{"compound": "MgScPtSi", "space_group": "P6₃mc", "method": "DFT-PBEsol", "remark": "without LO-TO splitting", "maximum zone-center phonon frequency (no LO-TO splitting) [cm-1]": 343}
{"compound": "Hg2TeSe", "space_group": "P-4m2", "method": "DFT-PBE", "crystal density [g/cm^3]": 7.491, "average distance from each atom to its closest neighbor [Å]": 2.770, "mean Te–neighbor distance (4 nearest neighbors) [Å]": 2.853, "mean Se–neighbor distance (4 nearest neighbors) [Å]": 2.742}
{"compound": "Na₂PdC₂", "space_group": "P3̄m1", "system": "(112̄0) surface plane, 8.9 Å film", "method": "HSE06@PBE", "electron affinity χ [eV]": 2.99}
{"compound": "MgSiAs₂", "space_group": "P3m1", "system": "(112̄0) surface plane, 4.0 Å film", "method": "PBEsol+D3(BJ)", "ionization potential [eV]": 5.47}